DFT results

| formula | symmetry | system | expt. | theory | remark | result |
|---|---|---|---|---|---|---|
| AlGaAs2 | #115 | +1.6% equibiaxial strain in (001), other strain components zero | - | DFT (PBEsol) | doubtful | static dielectric constant 15 |
| Ba2ZrTiO6 | #123 | uniaxially strained by +1.6% along [110] | - | SevenNet-l3i5 (machine-learned potential) | - | volume 14 Å³ per atom |
| Si3GeSSe7 | - | sheet | - | PW91 | - | density of states within about 0.2 eV of the Fermi level 0.133 states/eV per atom |
| Li3As2SbO6 | #12 | - | - | DFT (PBE) | - | computed band gap 0.6 eV |
| orthorhombic GeS | - | - | - | DFT (LDA) | - | mean electron effective mass 0.25 electron masses |
| LiCa4GaAs4 | #8 | - | - | revPBE | doubtful: it includes the strain energy of another functional's geometry | formation energy -1.0 eV per atom |
| zinc blende CuCl | - | - | band gap = 3.4 eV (zincblende) | DFT (LDA) | - | computed band gap 0.5 eV |
| YAlN2 | #156 | - | - | PET-OMat-S (machine-learned potential) | - | formation energy -1.3 eV per atom |
| wolframite-type ScNbO4 | P2/c | +2% biaxial strain in the (001) plane | - | DFT (r2SCAN) | - | lattice constant a 4.925 Å; lattice constant b 5.808 Å; lattice constant c 5.014 Å; density 4.675 g/cm³; mean distance to the nearest neighbour 1.949 Å; longest distance from O to its first shell of neighbours 2.248 Å |
| Li4BaMgSi2 | #25 | -3.6% equibiaxial strain in (100), other strain components zero | - | DFT (PBEsol) | - | energy relative to the unstrained cell 14.40 meV/atom; mean in-plane stress, positive in tension -3.225 GPa |
| Ca3BiTaO7 | #107 | under 0.5 GPa | - | vdW-DF-C09 | - | volume 16 Å³ per atom |
| AgAlO2 | #194 | (0001) biaxial strain, ε = +0.5% | - | DFT (PBEsol) | - | computed smallest direct gap 2.653 eV |
| Sn6SSe3Te2 | #12 | - | - | PET-MAD-S 1.6 (machine-learned potential) | - | volume 29 Å³ per atom |
| Zr2Si3C3Sn2 | #160 | cell parameters taken from Pb2Si3C3Sn2 | - | DFT (LDA) | - | computed band gap 0.0 eV |
| NbMo | Pm-3m | - | - | MS2 | without LO-TO splitting | highest zone-center phonon frequency 259 cm⁻¹ |
| LiAsI4 | C2/m | - | - | GW (G0W0 from LDA) | - | computed smallest direct gap 2.605 eV |